r²SCAN+rVV10 run on P-3m1 La2O3(0001) on Pm-3m PbTiO3(100) finished: ideal work of separation = 1.31 J m⁻², shortest interatomic distance across the interface = 1.87 Å, dipole-induced potential shift at the interface = -0.293 eV
r²SCAN+rVV10 run on monoclinic PbTi3O7(100) on top of monoclinic LaTaO4(001) finished: ideal work of separation = 1.14 J m⁻², shortest interatomic distance across the interface = 1.85 Å, dipole-induced potential shift at the interface = 0.0753 eV
r²SCAN+rVV10 run on Pm-3m Mg3NF3(100) on Pnma YF3(010) finished: ideal work of separation = 0.593 J m⁻², shortest interatomic distance across the interface = 2.00 Å, dipole-induced potential shift at the interface = -0.678 eV
r²SCAN+rVV10 run on hexagonal Cd(0001) on top of fcc Al(111) finished: ideal work of separation = 1.02 J m⁻², shortest interatomic distance across the interface = 2.91 Å, work function difference (Cd minus Al) = -0.242 eV
r²SCAN+rVV10 run on Pnnm Pd2B(010) on Pnma SrCaSi(100) (remark: this method failed a lab check: work of separation) finished: ideal work of separation = 2.16 J m⁻²
r²SCAN+rVV10 run on Rh(111) on CdF2(110) (fluorite structure) (remark: this method failed a lab check: a work of adhesion's change between two substrates) finished: ideal work of separation = 1.19 J m⁻², interfacial work of adhesion (bounded above by 2γ of the metal) = 1.19 J m⁻², wetting angle = 124 deg
r²SCAN+rVV10 run on cubic Rb2O(111) on top of cubic InP(110) finished: ideal work of separation = 0.300 J m⁻², shortest interatomic distance across the interface = 3.40 Å, dipole-induced potential shift at the interface = -2.23 eV
r²SCAN+rVV10 run on P-3m1 Ag2F(01-11) on C2/m Zn2V2O7(110) (remark: this method failed a lab check: work of separation) finished: ideal work of separation = 0.934 J m⁻²
r²SCAN+rVV10 run on hexagonal BN(0001) on top of cubic PbS(100), fit 3 finished: ideal work of separation = 0.266 J m⁻², shortest interatomic distance across the interface = 3.14 Å, dipole-induced potential shift at the interface = -0.132 eV
r²SCAN+rVV10 run on orthorhombic SrSnO3(010) on top of c-BN(100) finished: ideal work of separation = 2.81 J m⁻², shortest interatomic distance across the interface = 1.37 Å, dipole-induced potential shift at the interface = -0.850 eV
r²SCAN+rVV10 run on fcc Ag(111) on top of trigonal MgO2H2(0001) (remark: this method failed a lab check: work of separation) finished: ideal work of separation = 0.408 J m⁻²
r²SCAN+rVV10 run on Fm-3m Au(100) on P63/mmc Na3Sb(0001), fit 3 (remark: this method failed a lab check: work of separation) finished: ideal work of separation = 0.996 J m⁻²
r²SCAN+rVV10 run on P212121 BaSiO3(001) on R-3m LaCuO2(11-20) finished: ideal work of separation = 0.734 J m⁻², shortest interatomic distance across the interface = 2.53 Å, dipole-induced potential shift at the interface = -0.449 eV
r²SCAN+rVV10 run on tetragonal BaZrN2(001) on top of tetragonal Sr3Ti2O7(001) finished: ideal work of separation = 0.727 J m⁻², shortest interatomic distance across the interface = 2.61 Å, dipole-induced potential shift at the interface = 0.110 eV
r²SCAN+rVV10 run on orthorhombic BaTiO3(010) on top of cubic GaAs(110) finished: ideal work of separation = 1.14 J m⁻², shortest interatomic distance across the interface = 1.97 Å, dipole-induced potential shift at the interface = -1.69 eV
r²SCAN+rVV10 run on P63/mmc Co(0001) on P21/m ZrS3(001) (remark: this method failed a lab check: work of separation) finished: ideal work of separation = 1.57 J m⁻²